At the RPBE level, CuO (P42/mmc, #131) (in the unit cell of AgO) shows a c44 of -42.46 GPa.

At the PET-OMat-S (machine-learned potential) level, Li4NCl (R-3m, #166) shows a c44 of 25.26 GPa.

At the PBE+D3 level, ZnGeN2 (R3m, #160) shows a c44 of 66.18 GPa.

At the PET-MAD-S 1.6 (machine-learned potential) level, CuAl5 (P-3m1) (on the lattice of TiAl5) shows a c44 of 7.47 GPa, a polycrystalline Poisson's ratio ν (Hill average) of 0.404, a polycrystalline longitudinal elastic wave velocity v_l of 5.181 km/s, a polycrystalline transverse sound velocity of 2.084 km/s and a Debye characteristic temperature from elastic data of 277.9 K.

According to PET-OMat-S (machine-learned potential), NiCo2Fe (P-6m2, #187) has a c44 of 69.48 GPa, a polycrystalline Poisson's ratio ν (Hill average) of 0.273, a polycrystalline longitudinal elastic wave velocity v_l of 5.354 km/s, a polycrystalline transverse sound velocity of 2.991 km/s and a Debye characteristic temperature from elastic data of 448.8 K.

At the PET-OMat-S (machine-learned potential) level, Al4NPAs2 (P-42m) shows a c44 of 64.90 GPa.

At the SevenNet-l3i5 (machine-learned potential) level, ScInCu2O4 (P-3m1, #164) shows a c44 of 19.59 GPa, a polycrystalline Poisson's ratio ν (Hill average) of 0.364, a polycrystalline longitudinal elastic wave velocity v_l of 5.741 km/s, a polycrystalline transverse sound velocity of 2.658 km/s and a Debye characteristic temperature from elastic data of 373.3 K.

According to revTPSS, beta-GaNi (in the unit cell of NiAl) (remark: doubtful) has a c44 of 104.4 GPa.